First-principles data

According to r2SCAN+rVV10, one He atom in amorphous silicon oxycarbide with 9% C and no H (modelled as Si42C10O64) (at one cell's bottleneck, in a ring of 7 Si and 7 O atoms, centred 2.3 Å from the nearest atom of the undisturbed glass, closest contact He to O 2.38 Å, at the transition state) (remark: the glass is a bond-switching model) has a He Bader charge of -0.02 e, a largest atomic displacement u_max (glass atoms only) of 0.08 Å and a strain energy E_strain of the host glass of 0.02 eV.